First-principles data

Q: What does r2SCAN meta-GGA give for HfTaSi [Fmmm]?
A: The average volume per atom is 17.1 Å³ per atom.